{"compound": "[Ag(NH2OH)2(H2O)2]+ in aqueous media", "system": "seesaw, singlet, ligand bound by 2 amine N, protonated at O on N ×2; ligand, in any protonation state: hydroxylamine", "method": "ωB97M-V/SMD//B3LYP-D4 with 12 explicit outer waters", "total IAO charge on the outer water molecules [e]": 0.07}
{"compound": "[Ta(NO2)(OH)4(H2O)](aq)", "system": "octahedral, singlet, ligand bound by 1 O; ligand, in any protonation state: nitrite", "method": "ωB97M-V/SMD//B3LYP-D4 with 12 explicit outer waters", "total IAO charge on the outer water molecules [e]": 0.26}